{"compound": "CaGeN2(001) covered by GaP(100)", "method": "r2SCAN+rVV10", "W_sep [J m⁻²]": 3.15, "shortest distance across the interface [Å]": 1.99, "interface dipole (ID) [eV]": 2.54}
{"compound": "ZnC4H2O4·2H2O", "space_group": "#14", "method": "r2SCAN+rVV10", "magnetic moment per atom [μB per atom]": 0.00}
{"compound": "Ba2TiO4(001) covered by GeSb2Te4(0001)", "method": "r2SCAN+rVV10", "W_sep [J m⁻²]": 0.291, "shortest distance across the interface [Å]": 3.10, "interface dipole (ID) [eV]": 0.691}
{"compound": "AgYTe2(100) covered by ScAlN2(010) [wurtzite (10-10)], fit 3", "method": "r2SCAN+rVV10", "W_sep [J m⁻²]": 1.12, "shortest distance across the interface [Å]": 2.11, "interface dipole (ID) [eV]": -2.70}
{"compound": "Ag(111) on top of AlF3(11−20)", "method": "r2SCAN+rVV10", "remark": "this method failed a lab check: a work of adhesion's change between two substrates", "W_sep [J m⁻²]": 0.270, "work of adhesion (capped at twice the metal surface energy) [J m⁻²]": 0.270, "equilibrium contact angle [degrees]": 141}
{"compound": "LiTl(110)/BeS(110)", "method": "r2SCAN+rVV10 with HSE06 band edges", "remark": "this method failed a lab check: a barrier's change between two metals on one substrate", "electron Schottky barrier [eV]": 1.55, "hole Schottky barrier [eV]": 2.53}
{"compound": "GeAsSe(001)/tetragonal HfO2(100), fit 2", "method": "r2SCAN+rVV10 with HSE06 band edges", "valence band offset of GeAsSe with respect to HfO2 [eV]": 0.879, "conduction band offset of GeAsSe with respect to HfO2 [eV]": -3.15}
{"compound": "Cd/InAlAs2(001) Schottky junction", "method": "r2SCAN with HSE06 band edges", "remark": "this method failed a lab check: a barrier's change between two contacts on one III–V crystal; this method failed a lab check: a barrier's change between two nitrides or other such compounds on Si or Ge", "electron Schottky barrier [eV]": 0.873, "hole Schottky barrier [eV]": 0.487}
{"compound": "Ni3B(010) covered by Ni(111)", "method": "r2SCAN+rVV10", "W_sep [J m⁻²]": 4.73, "shortest distance across the interface [Å]": 2.01, "work function of Ni minus that of Ni3B [eV]": -0.316}
{"compound": "2D heterostructure TiNBr/Bi2Te2S", "method": "HSE06 with r2SCAN's spin-orbit shift", "remark": "unreliable, as it has next to no gap", "computed energy gap of TiNBr [eV]": 1.60}
{"compound": "Ga0.375In0.625As/In0.625Al0.375As0.4375P0.5625 heterostructure, pseudomorphic on In0.5Al0.5As(001)", "method": "HSE06 with spin–orbit coupling", "conduction band offset of In0.625Al0.375As0.4375P0.5625 with respect to Ga0.375In0.625As [eV]": 0.662, "valence band offset of Ga0.375In0.625As with respect to In0.625Al0.375As0.4375P0.5625 [eV]": 0.402, "computed energy gap of Ga0.375In0.625As [eV]": 0.540, "computed energy gap of In0.625Al0.375As0.4375P0.5625 [eV]": 1.60}
{"compound": "RuB2(110)/CaZn2As2(10-11)", "method": "r2SCAN+rVV10 with HSE06 band edges", "remark": "this method failed a lab check: a barrier's change between two metals on one substrate", "electron Schottky barrier [eV]": 0.458, "hole Schottky barrier [eV]": 0.755}
{"compound": "a-BeO/GaN interface", "method": "r2SCAN with hybrid band edges", "remark": "a learned potential made the glass; this method failed a lab check: barrier for electrons", "conduction band offset of BeO with respect to GaN [eV]": 3.13}
{"compound": "Cu(111) covered by Nb3Pt(111), fit 3", "method": "r2SCAN+rVV10", "W_sep [J m⁻²]": 3.49, "shortest distance across the interface [Å]": 2.41, "work function of Nb3Pt minus that of Cu [eV]": -0.921}
{"compound": "β-Ga1.75In0.25O3/β-Al0.25In0.25Ga1.5O3 heterostructure, pseudomorphic on β-Ga1.75In0.25O3(001)", "method": "a dielectric-dependent hybrid with spin–orbit coupling", "conduction band offset of β-Al0.25In0.25Ga1.5O3 with respect to β-Ga1.75In0.25O3 [eV]": 0.151, "computed energy gap of β-Ga1.75In0.25O3 [eV]": 4.74, "computed energy gap of β-Al0.25In0.25Ga1.5O3 [eV]": 4.85}
{"compound": "calcium-ferrite-type CaGa2O4", "space_group": "Pnma", "method": "DFT (r2SCAN)", "magnetic moment per atom [μB per atom]": 0.00}